DFT results

* hexagonal nickel disulphide (P63mc), under uniaxial strain of -1.2% in the [11-20] direction: rVV10 electronic density of states near the Fermi level (within about 0.2 eV) 0.380 states/eV per atom, strain energy per atom 1.011 meV/atom, uniaxial tensile stress (negative in compression) -1.665 GPa
* tetragonal CuSnSb2 (I-42d), under an applied pressure of 3 GPa: r²SCAN electronic density of states near the Fermi level (within about 0.2 eV) 0.480 states/eV per atom
* rhombohedral LaInH6 (R-3m), in the LaRhH6 lattice: HSE06 electronic density of states near the Fermi level (within about 0.2 eV) 0.048 states/eV per atom
* fcc metallic rhodium, under uniaxial strain of +2.4% in the [111] direction: PBEsol electronic density of states near the Fermi level (within about 0.2 eV) 1.333 states/eV per atom, ⟨v_F⟩ 5.965 10⁵ m/s, strain energy per atom 12.07 meV/atom, uniaxial tensile stress (negative in compression) 11.73 GPa
* tetragonal chromium monoarsenide (I41md): r²SCAN electronic density of states near the Fermi level (within about 0.2 eV) 0.381 states/eV per atom, ⟨v_F⟩ 3.595 10⁵ m/s, spin polarization ratio near the Fermi energy 96.35 %, maximum local spin moment 3.286 μB; vs experimental value: CrAs (phase not stated): ordered moment 1.7 μB (for Cr, helimagnetic, ambient pressure, neutron diffraction)
* Ru6AlSi (P4/mmm): LAK electronic density of states near the Fermi level (within about 0.2 eV) 1.532 states/eV per atom
* monoclinic Ca2Fe2Sn2C (C2/m), in the Ca2Fe2Ge2C lattice: TM electronic density of states near the Fermi level (within about 0.2 eV) 0.454 states/eV per atom
* Co2HfSi2 (I4/mmm), +1% uniaxial strain along [110]: r²SCAN electronic density of states near the Fermi level (within about 0.2 eV) 0.451 states/eV per atom, strain energy per atom 1.387 meV/atom, uniaxial tensile stress (negative in compression) 3.205 GPa
* SrLaRu2Ge2 (P4mm), +4.5% shear strain between [100] and [001]: HSE06 electronic density of states near the Fermi level (within about 0.2 eV) 0.579 states/eV per atom, strain energy per atom 3.923 meV/atom, shear stress 1.209 GPa
* tetragonal Co6SiSb (P4/mmm), under uniaxial strain of -1.5% in the [001] direction: PBEsol electronic density of states near the Fermi level (within about 0.2 eV) 1.431 states/eV per atom, spin polarization ratio near the Fermi energy -31.20 %, maximum local spin moment 0.651 μB, MAE (positive for easy axis) 0.018 meV/atom, magnetocrystalline anisotropy energy per unit volume (positive values favor an easy axis) 0.267 MJ/m³, orbital magnetic moment of the most magnetic element 0.013 μB
* monoclinic Ba2Zn2Sn (C2/c), in the Ba2Au2Sn lattice: HSE06 electronic density of states near the Fermi level (within about 0.2 eV) 0.572 states/eV per atom
* cubic TiNi2Sb (Fm-3m), in the ZrNi2Sb lattice: vdW-DF-C09 electronic density of states near the Fermi level (within about 0.2 eV) 0.577 states/eV per atom, ⟨v_F⟩ 3.815 10⁵ m/s, maximum local spin moment 0.000 μB
* orthorhombic Nb2CoTa5 (Imm2): r2SCAN+rVV10 electronic density of states near the Fermi level (within about 0.2 eV) 0.926 states/eV per atom
* rhombohedral Ru3Cu4 (R3m): r²SCAN electronic density of states near the Fermi level (within about 0.2 eV) 0.876 states/eV per atom
* tetragonal TaMo7 (P4/mmm), under uniaxial strain of -2.4% in the [110] direction: PBEsol (remark: doubtful) electronic density of states near the Fermi level (within about 0.2 eV) 0.508 states/eV per atom
* tetragonal Ni3Co4Ga (P4/mmm): WC electronic density of states near the Fermi level (within about 0.2 eV) 1.209 states/eV per atom, spin polarization ratio near the Fermi energy -63.67 %, maximum local spin moment 1.534 μB